First-principles data

(110) ScAuAg surface (P4/mmm, No. 123), slab thickness = 5.0 Å by HSE12s => calculated energy gap 0.0 eV